CoRu3Ga4 [P4/mmm]
functional: r2SCAN with spin–orbit coupling
Co orbital moment for magnetization along the a axis: 0.049 μ_B

VO2F [Pnma]
functional: r2SCAN+rVV10
V RMS displacement per axis at 0 K: 0.041 angstrom
O RMS displacement per axis at 0 K: 0.061 angstrom
F RMS displacement per axis at 0 K: 0.067 angstrom